Calculated properties

formula	symmetry	theory	calculated density [g/cm3]	E_hull (compound itself excluded from the hull) [meV/atom]
Hg3Ti5Br10	Cm	rev-vdW-DF2	5.43	61